First-principles data

Q: What does DFT-HSE06 give for Eu3Si2S8 (R-3c)?
A: The theoretical gap of one spin is 4.24 eV.

Task: estimate the DFT-r2SCAN result for tetragonal ZrNi5Al2 (I4/mmm).
Answer: colour CIELAB (L*) 82, colour CIELAB (a*) -2, colour CIELAB (b*) 4 and colour CIELAB (C*) 5

Q: What does DFT-r2SCAN give for orthorhombic CuAu8Si2 (Immm)?
A: The electrons per atom (filled shells, Cu 3d) is 9.8, the band centre from the Fermi level (filled shells, Cu 3d) is -2.77 eV, the electrons per atom (filled shells, Au 5d) is 9.7, the band centre from the Fermi level (filled shells, Au 5d) is -4.90 eV, the electrons per atom (filled shells, Si 3p) is 3.1 and the band centre from the Fermi level (filled shells, Si 3p) is -4.87 eV.

Q: What does DFT-r2SCAN give for monoclinic Ba5RhAg2 (C2/c)?
A: The electrons per atom (filled shells, Ba 5p) is 6.0, the band centre from the Fermi level (filled shells, Ba 5p) is -14.23 eV, the electrons per atom (filled shells, Rh 4d) is 9.1, the band centre from the Fermi level (filled shells, Rh 4d) is -1.69 eV, the electrons per atom (filled shells, Ag 4d) is 9.9 and the band centre from the Fermi level (filled shells, Ag 4d) is -4.88 eV.

Q: What does r²SCAN+SOC give for CsRb2BAs2 (C2/c)?
A: The valence spin splitting is 0.00 meV, the valence spin splitting coefficient α is 0.00 eV Å, the conduction spin splitting is 0.00 meV and the conduction spin splitting coefficient α is 0.00 eV Å.

Task: estimate the r²SCAN+rVV10 result for triclinic C16H14O4 (P-1).
Answer: nearest neighbours (H–O) 1.00 Å, nearest neighbours (C–H) 1.08 Å, nearest neighbours (C–O) 1.24 Å and nearest neighbours (C–C) 1.34 Å

Q: What does DFT-r2SCAN give for orthorhombic Ca2Rh2Zn (Immm)?
A: The width of hyperbolic range is 0.00 eV and the mean interband ε2 from 800 to 2500 nm is 23.

Q: What does r²SCAN+U give for tetragonal K2CdFeF6 (I4/mmm)?
A: The formation energy is -2.74 eV per atom.